orthorhombic BeB<sub>2</sub>O<sub>4</sub> (Pmn2<sub>1</sub>, No. 31) was studied in DFT-r2SCAN, where its D<sub>calc</sub> equals 3.22 g/cc, its energy above the lowest-energy combination of other phases equals 86 meV atom⁻¹ and its cohesion energy equals 6.55 eV/atom.
Within DFT-r2SCAN, rhombohedral Gd<sub>3</sub>LuGe<sub>4</sub>O<sub>14</sub> (R-3m, No. 166) is found to have a D<sub>calc</sub> of 7.81 g/cc, an energy above the lowest-energy combination of other phases of 8 meV atom⁻¹ and a cohesion energy of 6.05 eV/atom.
Within r2SCAN+rVV10, AlVO2(OH)2 (C2/m) is found to have a D<sub>calc</sub> of 3.53 g/cc, an energy above the lowest-energy combination of other phases of 31 meV atom⁻¹ and a cohesion energy of 5.40 eV/atom.
Within DFT-r2SCAN, monoclinic vanadium nickel boride (V<sub>4</sub>NiB<sub>4</sub>) (C2/m, No. 12) is found to have a D<sub>calc</sub> of 6.17 g/cc, an energy above the lowest-energy combination of other phases of 44 meV atom⁻¹, a cohesion energy of 6.12 eV/atom and a DOS at E<sub>F</sub> of 0.53 per eV per atom.